Simulation summary

DFT-PBE run on CaYPd [Pnma] finished: net magnetization = 0.0 Bohr magnetons per atom
DFT-r2SCAN run on Rb₃Nb₂O₆ [I4/mmm] finished: net magnetization = 0.0 Bohr magnetons per atom
G0W0 with spin-orbit coupling run on MgHgCr₂O₈ [C2/m] finished: theoretical band-gap energy = 3.5 eV
DFT-r2SCAN run on SmPaC₂ [R3̄m] finished: E_form = -0.5 eV atom⁻¹
r2SCAN+rVV10 run on BaCuH₃ [Pm3̄m] finished: volume = 12 Å^3/atom
Boltzmann equation in r2SCAN run on LuAlCO [P6₃mc], temperature: 300 finished: average κ_L (r2SCAN, 300 K) = 21.8 W m⁻¹ K⁻¹
a learned potential, at 300 K with vibrations, on a structure that the potential relaxed and DFT didn't run on layered LiVO2 [R-3m] finished: vibrationally corrected equilibrium volume at 300 K (machine learning interatomic potential) = 9.02 Å^3/atom
DFT-r2SCAN run on Y₂PSe [R3̄m] finished: volume = 23 Å^3/atom
DFT-r2SCAN run on NaLiPdS₂ [Imm2] finished: volumetric mass density = 3.26 g cm⁻³, formation energy ΔE_cp relative to the most competing phases = 115 meV atom⁻¹, E_coh = 3.47 eV atom⁻¹
DFT-r2SCAN run on TlPb₃Se₄ [Pm3̄m] finished: net magnetization = 0.0 Bohr magnetons per atom
DFT-r2SCAN run on RbBr₅ [P6₃/mmc] finished: clamped-ion dielectric permittivity ε(∞) = 6.40
DFT-PBE run on α″-Fe₈N finished: net magnetization = 2.1 Bohr magnetons per atom [observed: saturation moment per atom 2.09 μB (α'')]
vdW-DF-cx run on Sn₄As₂Te [R3̄m] finished: volumetric mass density = 6.65 g cm⁻³, total density of states (TDOS) at E_F = 0.27 per eV per atom
r2SCAN+rVV10 run on CsSi4(SeH)3Se7 [R3] finished: volumetric mass density = 3.17 g cm⁻³, formation energy ΔE_cp relative to the most competing phases = 17 meV atom⁻¹, E_coh = 3.49 eV atom⁻¹
DFT-r2SCAN run on KPd2Se3 [P-3m1], element: Pd finished: average Pd 3d5/2 screening shift = 1.12 eV
isotropic Eliashberg theory in PBEsol run on BaPtGe₃ [I4mm] finished: superconducting critical temperature T_c from the isotropic Eliashberg equations = 0.0 K